r2SCAN meta-GGA run on Fe2InTh2 [No. 139] finished: formation energy = 0.10 eV atom⁻¹
r2SCAN+rVV10 run on OS3Sn2 [No. 186] finished: formation energy = -0.70 eV atom⁻¹
r2SCAN meta-GGA run on Mn2Nb2Si [No. 12] finished: formation energy = -0.36 eV atom⁻¹
r2SCAN+rVV10 run on CuIn3Sb2Te2 [No. 115] finished: formation energy = -0.26 eV atom⁻¹
r2SCAN+U run on FeO4Zn3 [No. 115] finished: formation energy = -1.61 eV atom⁻¹
r2SCAN+rVV10 run on Ag2O3Si [No. 19] finished: formation energy = -1.60 eV atom⁻¹
r2SCAN+rVV10 run on Hf2In2P2Se12 [No. 12] finished: formation energy = -0.71 eV atom⁻¹
r2SCAN meta-GGA run on BPt2Ta [No. 11] finished: formation energy = -0.65 eV atom⁻¹
r2SCAN meta-GGA run on NiPTm [No. 194] finished: formation energy = -1.35 eV atom⁻¹
r2SCAN meta-GGA run on Ni5Sc [No. 191] finished: formation energy = -0.26 eV atom⁻¹
r2SCAN meta-GGA run on RhRu2O6 [Pbcn] finished: formation energy = -1.08 eV atom⁻¹
r2SCAN meta-GGA run on TaVGe2 [Cmmm] finished: formation energy = -0.26 eV atom⁻¹
r2SCAN+rVV10 run on NaSb [No. 14] finished: formation energy = -0.44 eV atom⁻¹ [expt.: formation enthalpy -0.343 eV/atom]
r2SCAN meta-GGA run on IrO4Si [No. 63] finished: formation energy = -1.70 eV atom⁻¹
r2SCAN+rVV10 run on MnP5Sc3Ti [No. 187] finished: formation energy = -1.38 eV atom⁻¹
r2SCAN meta-GGA run on CaN4Ni5 [No. 25] finished: formation energy = -0.07 eV atom⁻¹